Simulation summary

compound & system & theory & remark & result \\
\hline
(0001) face of hexagonal-phase La$_{2}$O$_{3}$ after hydroxylation, with OH at an areal density of 10.0 nm⁻² & surface O atom (bonded to H and 2 La, and to C of the adsorbate; donating an H bond to O; 0.1 Å above the adsorbate-free surface's top heavy atom) beside intact adsorbed HCOOH, coverage 0.83 per nm² & r²SCAN ΔSCF on r²SCAN+rVV10 geometries & its lab check passed, but had no case like this; one of several forms of this termination; the surface is metastable, as it has a lower form; the substrate's O line converged slowly; at best metastable, as a reacted form is lower; a bond of the surface opens; a little less sure, as it converged slowly & core-level O 1s binding-energy shift (relative to the substrate's own line) 4.07 eV; final-state (screening) part of the O 1s shift (relative to the substrate's own line) 1.51 eV \\
hydroxylated (0001) surface of α-Al$_{2}$O$_{3}$ at OH coverages of 5.1 nm⁻² (terminal) and 5.1 nm⁻² (bridging) & band of the bend of OH bonded to three Al (mixed with the antisymmetric Al-O stretch of OH bonded to three Al; the lower in wavenumber of 2 such; 7 modes per cell), 1.4 nm² cell & r²SCAN+rVV10 & not checked against measurements & infrared intensity (per cell, field normal to the surface) 20 km/mol \\